Calculations on Fe₂Co₂Ni₃Pd₃ (Pc) (2/2 superlattice) with PBEsol yield a formation enthalpy of 0.04 eV per atom. Calculations on MoWSiGe3 (Cm) (2 + 2 superlattice) with PBEsol yield a formation enthalpy of -0.22 eV per atom. Calculations on a sheet of Ni2SnTe2 (two layers, turned 180°, Te over Sn) with LDA yield an electron work function of 5.07 eV. With rMS-RPBEl, we obtain for Mg₂RuCu (P4/mmm) a D(E) averaged from about 0.4 eV below to about 0.4 eV above E_F of 0.465 states/eV per atom. With PBEsol, we obtain for TiZnGa (P63/mmc) a D(E) averaged from about 0.4 eV below to about 0.4 eV above E_F of 0.469 states/eV per atom, a Voigt–Reuss–Hill shear modulus of 86.53 GPa, a VRH-averaged elastic modulus E of 210.9 GPa, an elastic stiffness c11 of 246.3 GPa, an elastic stiffness c12 of 82.83 GPa and an elastic stiffness c13 of 66.24 GPa. With PBEsol, we obtain for Hf₂As (I4/mmm) a mean atomic volume of 18.7 A^3/atom. With PBEsol, we obtain for InCu (P6₃/mmc) a formation enthalpy of 0.04 eV per atom. With SevenNet-0 (machine-learned potential), we obtain for YLu (P-3m1) (4/4 superlattice) a formation enthalpy of 0.00 eV per atom.